Simulation summary

We ran optB88-vdW//rev-vdW-DF2 on the reaction Ir(CH2CHCH2)(CO)3* + O* → Ir(CH2CCH2)(CO)3* + OH* on Ir(211) precovered with 7.7 O per nm² (1.82 nm² cell) (remark: the same calculation in rev-vdW-DF2 missed its lab check on clean surfaces' barriers; the barrier may be too high, as the path starts above the reactants' lowest state; the clean surface was searched harder than the layer; the clean surface's cell may differ in width; the clean surface's value is doubtful) and found that its change in transition-state energy from the clean surface, with both energies relative to the gas is 4.17 eV.
We ran RPBE//rev-vdW-DF2 on the dissociation of adsorbed Mo(CH2CHCHCH2)3 into adsorbed Mo(CH2CHCHCH2)2(CH2CHCCH2) and H on NH-precovered Mo(110) (9.1 NH per nm²) (surface cell area 1.75 nm²) (remark: the layer has a lower arrangement that the search missed; it binds differently on the clean surface) and found that its change in transition-state energy from the clean surface, with both energies relative to the gas is 3.89 eV.
When the reaction Ni(iPr-dad)2* → Ni(CH3CH(CH3)NCHCHNC(CH3)CH3)(iPr-dad)* + H* on Ni/Si-terminated NiSi(111) precovered with 2.6 H per nm² (1.54 nm² cell, iPr-dad: 1,4-diisopropyl-1,4-diazabutadiene) is calculated with rev-vdW-DF2 (remark: this method missed its lab check on clean surfaces' barriers; it binds differently on the clean surface), the change in transition-state energy from the clean surface, with both energies relative to the gas is 0.45 eV.
When decomposition of Si2H6* to SiH3SiH2* + H* on Co/Si-terminated CoSi(100) preloaded with 1.9 (EtCp)/nm² (surface cell area 1.56 nm²) is calculated with r²SCAN+rVV10//rev-vdW-DF2 (remark: the same calculation in rev-vdW-DF2 missed its lab check on clean surfaces' barriers; the slab's lower magnetic state isn't used; the clean surface's value is doubtful; the clean surface's cell may differ in width), the change in transition-state energy from the clean surface, with both energies relative to the gas is 0.05 eV.
When the reaction Si3H8* → SiH3SiH2SiH2* + H* on Si-terminated CoSi2(111) precovered with 3.4 acac per nm² (1.49 nm² cell, acac: acetylacetonate) is calculated with r²SCAN+rVV10//rev-vdW-DF2 (remark: the same calculation in rev-vdW-DF2 missed its lab check on clean surfaces' barriers; the layer has a lower arrangement that the search missed; the clean surface's cell may differ in width; the clean surface's value is doubtful; it binds differently on the clean surface), the change in transition-state energy from the clean surface, with both energies relative to the gas is 1.15 eV.
When Ru(acac)2(CO)2* → Ru(acac)(CO)2* + acac* on Ru(0001) with 5.0 CH3 nm⁻² preadsorbed (1.59 nm² cell, acac: acetylacetonate) is calculated with optB88-vdW//rev-vdW-DF2 (remark: the same calculation in rev-vdW-DF2 missed its lab check on clean surfaces' barriers; the clean surface's value is doubtful), the change in transition-state energy from the clean surface, with both energies relative to the gas is 1.68 eV.
When the reaction Si3H8* → SiH3SiHSiH3* + H* on Si-terminated TaSi2(10-12) precovered with 3.9 N(CH3)2 per nm² (surface cell area 1.53 nm²) is calculated with RPBE//rev-vdW-DF2 (remark: the saddle has no imaginary mode on a rigid slab; the layer rearranges into a higher form than its reference, and a lower one may exist; the saddle is mainly another motion than the bond's breaking; it binds differently on the clean surface), the change in transition-state energy from the clean surface, with both energies relative to the gas is 2.03 eV.
We ran r²SCAN+rVV10//rev-vdW-DF2 on the surface step Rh(acac)3* → Rh(acac)2* + acac* on a slab of Rh(111) carrying 3.2 preadsorbed C2H5 per nm² (1.57 nm² cell, acac: acetylacetonate) (remark: the same calculation in rev-vdW-DF2 missed its lab check on clean surfaces' barriers; the energy of spin polarization is rev-vdW-DF2's; DFT didn't follow the whole path; the slab's lower magnetic state isn't used; the clean surface's value is doubtful) and found that its change in transition-state energy from the clean surface, with both energies relative to the gas is 1.49 eV.